Simulation summary

formula & symmetry & theory & VB spin splitting [meV] & spin splitting of the conduction band [meV] & linear spin-splitting coefficient of the conduction band [eV Å] \\
\hline
tetragonal WOCl$_{4}$ & I4 & r2SCAN + spin-orbit coupling & 14 & 9 & 0.15 \\